potassium copper germanide (KCu4Ge2) [R-3m]; r2SCAN+rVV10; calculated band gap 0.0 eV
MgGa2Te4 [I-4]; HSEsol; calculated band gap 2.1 eV
tantalum niobium chloride (Ta2NbCl7) [I4/mmm]; HSE; calculated band gap 1.2 eV
caesium metaperiodate [I41/a]; HSE; calculated band gap 4.7 eV